Simulation summary

compound; space group; theory; result
ZrNbW₁₄; Cmmm, No. 65; r²SCAN; "number of electrons in occupied 4d states per Zr atom 3.3; band center ε_4d − E_F of occupied Zr states -2.36 eV; number of electrons in occupied 4d states per Nb atom 4.2; band center ε_4d − E_F of occupied Nb states -2.50 eV; number of electrons in occupied 5d states per W atom 4.9; band center ε_5d − E_F of occupied W states -2.86 eV"
C7H12ClCuN5O6; P-1; r2SCAN+rVV10; "number of electrons in occupied 2p states per N atom 3.4; occupied N 2p band center relative to the valence band maximum -5.73 eV; number of electrons in occupied 1s states per H atom 0.5; occupied H 1s band center relative to the valence band maximum -6.96 eV; number of electrons in occupied 3p states per Cl atom 5.6; occupied Cl 3p band center relative to the valence band maximum -2.24 eV"
Ti₁₀CoAs₅; I422, No. 97; r²SCAN; "number of electrons in occupied 3d states per Ti atom 3.0; band center ε_3d − E_F of occupied Ti states -1.65 eV; number of electrons in occupied 3d states per Co atom 7.8; band center ε_3d − E_F of occupied Co states -2.29 eV; number of electrons in occupied 4s states per As atom 1.5; band center ε_4s − E_F of occupied As states -12.11 eV"
CsMnPuF₆; P312, No. 149; r2SCAN+U; "number of electrons in occupied 5p states per Cs atom 6.0; occupied Cs 5p band center relative to the valence band maximum -8.13 eV; number of electrons in occupied 3d states per Mn atom 5.1; occupied Mn 3d band center relative to the valence band maximum -2.92 eV; number of electrons in occupied 6d states per Pu atom 0.9; occupied Pu 6d band center relative to the valence band maximum -5.77 eV"
ordered ZrSb₀.₅As₀.₅; P6₃/mmc, No. 194; r²SCAN; "number of electrons in occupied 4d states per Zr atom 3.1; band center ε_4d − E_F of occupied Zr states -2.71 eV; number of electrons in occupied 5s states per Sb atom 1.5; band center ε_5s − E_F of occupied Sb states -9.79 eV; number of electrons in occupied 5p states per Sb atom 3.7; band center ε_5p − E_F of occupied Sb states -3.00 eV"
La2CoP; Amm2; r²SCAN; "number of electrons in occupied 5d states per La atom 2.2; band center ε_5d − E_F of occupied La states -2.12 eV; number of electrons in occupied 4f states per La atom 0.2; band center ε_4f − E_F of occupied La states -1.65 eV; number of electrons in occupied 3d states per Co atom 7.8; band center ε_3d − E_F of occupied Co states -2.08 eV"
ZnCl2; I-42d; r2SCAN+rVV10; "number of electrons in occupied 3d states per Zn atom 10; occupied Zn 3d band center relative to the valence band maximum -4.99 eV; number of electrons in occupied 3p states per Cl atom 5.6; occupied Cl 3p band center relative to the valence band maximum -1.63 eV"
TlVI₃; C2/c, No. 15; r2SCAN+U+rVV10; "number of electrons in occupied 6s states per Tl atom 2.0; occupied Tl 6s band center relative to the valence band maximum -4.69 eV; number of electrons in occupied 6p states per Tl atom 0.9; number of electrons in occupied 3d states per V atom 3.7; occupied V 3d band center relative to the valence band maximum -0.84 eV; number of electrons in occupied 5p states per I atom 5.3"
Ag₂GaSn; P4/mmm, No. 123; r²SCAN; "number of electrons in occupied 5s states per Sn atom 1.5; band center ε_5s − E_F of occupied Sn states -7.21 eV; number of electrons in occupied 5p states per Sn atom 2.8; band center ε_5p − E_F of occupied Sn states -3.73 eV"
KTa(PO4)2; P-3; r²SCAN; "number of electrons in occupied 3p states per K atom 6.0; occupied K 3p band center relative to the valence band maximum -10.71 eV; number of electrons in occupied 5d states per Ta atom 2.3; occupied Ta 5d band center relative to the valence band maximum -4.85 eV; number of electrons in occupied 3p states per P atom 1.1; occupied P 3p band center relative to the valence band maximum -4.96 eV"
miassite (Rh₁₇S₁₅); -; r²SCAN; "number of electrons in occupied 4d states per Rh atom 8.1; band center ε_4d − E_F of occupied Rh states -2.79 eV; number of electrons in occupied 3p states per S atom 4.3; band center ε_3p − E_F of occupied S states -5.22 eV"
TiPd2Au3; P21/m; r²SCAN; "number of electrons in occupied 3d states per Ti atom 2.7; band center ε_3d − E_F of occupied Ti states -2.51 eV; number of electrons in occupied 4d states per Pd atom 9.3; band center ε_4d − E_F of occupied Pd states -3.01 eV; number of electrons in occupied 5d states per Au atom 9.7; band center ε_5d − E_F of occupied Au states -4.87 eV"
Pb₂InGaS₅; Cmc2₁, No. 36; r²SCAN; "number of electrons in occupied 4s states per Ga atom 1.0; occupied Ga 4s band center relative to the valence band maximum -7.61 eV; number of electrons in occupied 4p states per Ga atom 1.7; number of electrons in occupied 3p states per S atom 4.7; occupied S 3p band center relative to the valence band maximum -2.35 eV"
Rb₂KAg₃P₂; R-3m, No. 166; r2SCAN+rVV10; "number of electrons in occupied 4p states per Rb atom 6.0; occupied Rb 4p band center relative to the valence band maximum -11.36 eV; number of electrons in occupied 3p states per K atom 6.0; occupied K 3p band center relative to the valence band maximum -15.01 eV; number of electrons in occupied 4d states per Ag atom 9.8; occupied Ag 4d band center relative to the valence band maximum -3.98 eV"
V₂Ni₉Sb; P4/mmm, No. 123; r²SCAN; "number of electrons in occupied 5p states per Sb atom 3.7; band center ε_5p − E_F of occupied Sb states -5.33 eV"
Rb2Na2BaBi2; R-3m; r2SCAN+rVV10; "number of electrons in occupied 6p states per Bi atom 4.8; occupied Bi 6p band center relative to the valence band maximum -0.85 eV"
Y₂FePtC; P4/mmm, No. 123; r²SCAN; "number of electrons in occupied 2p states per C atom 3.5; band center ε_2p − E_F of occupied C states -2.93 eV"
BaRh₂In₅; Immm, No. 71; r²SCAN; "number of electrons in occupied 5p states per Ba atom 6.0; band center ε_5p − E_F of occupied Ba states -13.66 eV; number of electrons in occupied 4d states per Rh atom 8.5; band center ε_4d − E_F of occupied Rh states -2.16 eV; number of electrons in occupied 5s states per In atom 1.1; band center ε_5s − E_F of occupied In states -5.54 eV"
MnPd2Te2; Ibam; r²SCAN; "number of electrons in occupied 5p states per Te atom 4.3; band center ε_5p − E_F of occupied Te states -3.81 eV"
CaRuVO₆; P-31c, No. 163; r²SCAN; "number of electrons in occupied 4d states per Ru atom 5.5; occupied Ru 4d band center relative to the valence band maximum -4.24 eV; number of electrons in occupied 3d states per V atom 2.8; occupied V 3d band center relative to the valence band maximum -4.15 eV; number of electrons in occupied 2p states per O atom 4.9; occupied O 2p band center relative to the valence band maximum -3.04 eV"
Sc₅Co₄Ir; P4/mmm, No. 123; r²SCAN; "number of electrons in occupied 3d states per Sc atom 2.0; band center ε_3d − E_F of occupied Sc states -2.01 eV; number of electrons in occupied 3d states per Co atom 7.9; band center ε_3d − E_F of occupied Co states -1.84 eV; number of electrons in occupied 5d states per Ir atom 8.1; band center ε_5d − E_F of occupied Ir states -2.98 eV"
LaNi₄Zn; P-6m2, No. 187; r²SCAN; "number of electrons in occupied 3d states per Zn atom 9.9; band center ε_3d − E_F of occupied Zn states -7.52 eV"
Nb4GeB2As; P-6m2; r²SCAN; "number of electrons in occupied 4d states per Nb atom 4.2; band center ε_4d − E_F of occupied Nb states -2.85 eV; number of electrons in occupied 4s states per Ge atom 1.4; band center ε_4s − E_F of occupied Ge states -8.75 eV; number of electrons in occupied 4p states per Ge atom 2.7; band center ε_4p − E_F of occupied Ge states -2.88 eV"
SrLaAl3O7; Cmm2; r²SCAN; "number of electrons in occupied 2p states per O atom 5.2; occupied O 2p band center relative to the valence band maximum -1.70 eV"
LaAt₄; P-1, No. 2; r2SCAN+rVV10; "number of electrons in occupied 5d states per La atom 1.8; occupied La 5d band center relative to the valence band maximum -2.05 eV; number of electrons in occupied 4f states per La atom 0.2; occupied La 4f band center relative to the valence band maximum -0.91 eV; number of electrons in occupied 6p states per At atom 5.2; occupied At 6p band center relative to the valence band maximum -1.61 eV"
CsTl2PuCl6; P21/c; r2SCAN+U; "number of electrons in occupied 5f states per Pu atom 5.2; occupied Pu 5f band center relative to the valence band maximum -0.58 eV; number of electrons in occupied 3p states per Cl atom 5.5; occupied Cl 3p band center relative to the valence band maximum -2.69 eV"
alpha-manganese pyrovanadate; -; r2SCAN+U; "number of electrons in occupied 3d states per Mn atom 5.1; occupied Mn 3d band center relative to the valence band maximum -2.76 eV; number of electrons in occupied 3d states per V atom 2.9; occupied V 3d band center relative to the valence band maximum -4.82 eV; number of electrons in occupied 2p states per O atom 4.9; occupied O 2p band center relative to the valence band maximum -4.01 eV"
RbAg₂Br₄; P4₂/mmc, No. 131; r2SCAN+rVV10; "number of electrons in occupied 4p states per Rb atom 6.0; band center ε_4p − E_F of occupied Rb states -10.19 eV; number of electrons in occupied 4d states per Ag atom 9.8; band center ε_4d − E_F of occupied Ag states -3.24 eV; number of electrons in occupied 4p states per Br atom 5.5; band center ε_4p − E_F of occupied Br states -2.49 eV"
UPd₂Al₃; P6/mmm, No. 191; r²SCAN; "number of electrons in occupied 6d states per U atom 2.7; band center ε_6d − E_F of occupied U states -2.49 eV; number of electrons in occupied 5f states per U atom 2.9; band center ε_5f − E_F of occupied U states -0.57 eV; number of electrons in occupied 4d states per Pd atom 9.2; band center ε_4d − E_F of occupied Pd states -3.88 eV"
EuGa₂Sb₂O₇; R32, No. 155; r²SCAN; "number of electrons in occupied 5d states per Eu atom 0.7; occupied Eu 5d band center relative to the valence band maximum -6.27 eV; number of electrons in occupied 4f states per Eu atom 6.9; occupied Eu 4f band center relative to the valence band maximum -0.06 eV; number of electrons in occupied 4s states per Ga atom 0.5; occupied Ga 4s band center relative to the valence band maximum -9.27 eV"
LaPt₃Zn₂; P6/mmm, No. 191; r²SCAN; "number of electrons in occupied 3d states per Zn atom 9.9; band center ε_3d − E_F of occupied Zn states -7.57 eV"
Ba₃Lu₂TcO₉; P-3m1, No. 164; r²SCAN; "number of electrons in occupied 5p states per Ba atom 5.9; band center ε_5p − E_F of occupied Ba states -12.10 eV; number of electrons in occupied 5d states per Lu atom 1.3; band center ε_5d − E_F of occupied Lu states -3.32 eV; number of electrons in occupied 4f states per Lu atom 14; band center ε_4f − E_F of occupied Lu states -2.43 eV"